Computed values

trigonal In<sub>2</sub>GaTe<sub>2</sub>Se (space group P3m1), Pb at the In position (next to 6 Te), 25% Pb by r²SCAN => electronic density of states near the Fermi level (within about 0.4 eV) 0.304 states/eV per atom
(11-20)-oriented hexagonal NaBeAs surface (space group P6<sub>3</sub>/mmc), 7.6 Å film by HSEsol => calculated minimum direct band gap 2.268 eV
FeAlO3 (space group R32), Mn substituting for Fe, 1 in 8 by GGA-PBEsol => unit-cell edge length a 4.879 Å, lattice parameter c 13.30 Å, average distance from the impurity site to the 6 nearest atoms 1.932 Å, relative change in volume per atom -0.337 %
(111)-oriented fluorite CaF<sub>2</sub> surface, 15.6 Å film by GGA-PBEsol => surface energy 0.42 J/m^2 [observed: surface energy = 0.45 J/m² (fluorite, single crystal, (111) face, cleavage)]
monoclinic Pb<sub>2</sub>Ge<sub>2</sub>S<sub>3</sub>Te<sub>3</sub> (space group Cm) by DFT-LDA => formation enthalpy -0.17 eV atom⁻¹
NaBiF4 (11-20) (space group R-3m, No. 166), 6.2 Å thick layer by GGA-PBE => ionisation energy 6.47 eV
(110)-oriented gamma-CuBr surface, 7.9 Å film by PW91 (remark: doubtful: the cells may differ in a second way, such as a distortion that only some of them made, so their differences needn't come from the stated change) => ionisation energy 5.31 eV
CuPt-ordered Ga2PAs (space group R3m) by WC+SOC => calculated minimum direct band gap 0.575 eV [observed: GaP0.5As0.5 (alloy, F-43m): smallest direct gap = 2.04 eV (polycrystal, 1e+17 carriers per cm³, 300 K, electroreflectance)]